{"compound": "Ba3Mg2ZnB3O9F3", "space_group": "R3, rhombohedral", "method": "vdW-DF-cx", "harmonic mean of the directional hole effective masses [mₑ]": 2.277}